r2SCAN+rVV10 run on MgNi2SbO6 [R3] finished: magnetic moment = 0.0 μB per atom
r2SCAN+rVV10 run on orthorhombic SrBi2Ta2O9 (110)/tetragonal CuInSe2 (101) interface finished: work of separation = 0.831 J/m², shortest distance across = 2.09 Å, interface dipole = -0.825 eV
r2SCAN run on SrGa2As2O7 [Pnma] finished: volume = 16 Å³ per atom
r2SCAN run on MnNi3Ge2 [P2_1/m] finished: volume = 13 Å³ per atom
HSE06 + SOC run on junction between Ga0.5625In0.4375As and In0.4375Al0.5Ga0.0625As on In0.375Al0.625As(001) finished: electron barrier from the first layer into the second = 0.478 eV, hole barrier from the first layer into the second = 0.273 eV, theoretical first layer's gap = 0.719 eV, theoretical second layer's gap = 1.47 eV
r2SCAN+rVV10 with HSE06 band edges run on tetragonal CuBSe2 (101)/hexagonal ZnO (11-20) junction finished: valence offset (film less substrate) = 1.92 eV, conduction offset (film less substrate) = 1.75 eV
r2SCAN with HSE06 band edges run on Hf3Si2/CdS (10-10) (remark: this method failed a lab check: a barrier's change between two contacts on one III–V crystal; this method failed a lab check: a barrier's change between two nitrides or other such compounds on Si or Ge) finished: electron barrier = -0.130 eV, hole barrier = 2.29 eV
r2SCAN+rVV10 run on cubic LaAlO3 (110)/tetragonal BiOF (001) interface, fit 2 finished: work of separation = 1.00 J/m², shortest distance across = 1.90 Å, interface dipole = 0.545 eV
r2SCAN+rVV10 run on cubic ZnSe (110)/orthorhombic AlGaN2 (100) [wurtzite (11-20)] interface finished: work of separation = 0.780 J/m², shortest distance across = 2.02 Å, interface dipole = 0.131 eV
r2SCAN+rVV10 run on cubic ScS (100)/orthorhombic NiSi (001) interface finished: work of separation = 1.83 J/m², shortest distance across = 2.54 Å, contact potential = -1.69 eV
r2SCAN+rVV10 run on trigonal Ta2C (0001)/cubic LaNi2 (111) interface finished: shortest distance across = 2.70 Å, contact potential = 1.71 eV
r2SCAN+rVV10 run on tetragonal CdGeAs2 (100)/cubic MgSe (100) interface finished: work of separation = 0.411 J/m², shortest distance across = 2.49 Å, interface dipole = 0.642 eV
r2SCAN+rVV10 run on monoclinic Y2MoO6 (100)/orthorhombic GeS (001) interface finished: work of separation = 0.365 J/m², shortest distance across = 2.06 Å, interface dipole = -0.404 eV
r2SCAN run on CrSi2-type NbGe2 finished: bulk modulus = 155 GPa
r2SCAN+rVV10 with HSE06 band edges run on cubic BaO (100)/rhombohedral Ba2NF (10-14) junction finished: valence offset (film less substrate) = -1.58 eV, conduction offset (film less substrate) = -0.190 eV
r2SCAN+rVV10 with HSE06 band edges run on cubic AlSb (110)/cubic Si (110) junction finished: valence offset (film less substrate) = -0.270 eV, conduction offset (film less substrate) = 0.168 eV
a dielectric-dependent hybrid + SOC run on junction between LaIn0.5Al0.5O3 and Pb0.5Sr0.5TiO3 on LaIn0.5Al0.5O3(001) (remark: this method failed a lab check: barrier for electrons) finished: electron barrier from the first layer into the second = -2.60 eV
r2SCAN+rVV10 run on cubic YMg (110)/hexagonal Mg (10-10) interface, fit 4 finished: work of separation = 1.73 J/m², shortest distance across = 2.98 Å, contact potential = 0.0327 eV
r2SCAN+rVV10 with HSE06 band edges run on tetragonal Sr2TiO4 (001)/tetragonal PbF4 (001) junction finished: valence offset (film less substrate) = 3.11 eV, conduction offset (film less substrate) = 2.89 eV
r2SCAN+rVV10 run on tetragonal Cu2S (102)/cubic Ge (111) interface, fit 2 finished: work of separation = 1.19 J/m², shortest distance across = 2.37 Å, interface dipole = -0.0517 eV
r2SCAN+rVV10 run on hexagonal MoTe2 (0001)/rhombohedral CaCN2 (11-20) interface finished: work of separation = 0.351 J/m², shortest distance across = 3.23 Å, interface dipole = 0.297 eV
r2SCAN+rVV10 run on Fm-3m Au(111) on Cc Cu2GeS3(010) (remark: this method failed a lab check: work of separation) finished: work of separation = 1.04 J/m²
r2SCAN+rVV10 with HSE06 band edges run on Pnma LaYO3(110) on P63mc ZnO(11-20) finished: valence offset (film less substrate) = 0.103 eV, conduction offset (film less substrate) = 3.94 eV
r2SCAN+rVV10 run on cubic Au (111)/orthorhombic Ag3PSe4 (010) interface finished: shortest distance across = 2.56 Å, interface dipole = 0.234 eV